Computed values

PBEsol on rescaled r2SCAN geometries gives the Zr-S pair (Zr on Cu's site and S on Cu's site) in Cu in Fm-3m (108-site supercell, 3.15 Å apart, on lattice sites 3.57 Å apart, sharing 4 host neighbours) (remark: the same calculation in r2SCAN missed its lab check on indium's pairs in Cu and Ag) an E_b (positive if bound) of -0.097 eV.